Within DFT-PBEsol, W diffusion along the Σ3 (110) twist grain boundary in bcc Mo (remark: the same calculation in r2SCAN missed its lab check) is found to have an energy difference between substitutional W and the most stable state of W there of 0.00 eV and an energy of the W_Mo–v_Mo pair above the most favourable W configuration there of 2.70 eV.